Calculated properties

Within DFT-PBEsol, Ni2PdSn4 (R-3m) is found to have a ΔEf of -0.35 eV atom⁻¹. Hf6AlGa2N3 (C2/m) was studied in GAM, where its density of states within about 0.4 eV of the Fermi energy equals 0.357 states/eV per atom. Within DFT-HSE06, LiZn₂GaS₄ (No. 121) (under biaxial strain of -2.4% in the (100) plane) is found to have a unit-cell parameter c of 10.36 Å, a density of 3.581 g/cm³, an average nearest-neighbor distance of 2.301 Å, a shortest S–neighbor distance in the first coordination shell of 2.271 Å, a first-shell S bond distance (max.) of 2.380 Å and a strain along the (100) plane normal of 2.604 %. FePtPd3Ni3 (Pmm2) was studied in DFT-PBEsol, where its density of states within about 0.2 eV of the Fermi energy equals 1.218 states/eV per atom, its spin polarization ratio near the Fermi energy equals -51.29 % and its largest on-site spin moment equals 3.090 Bohr magnetons.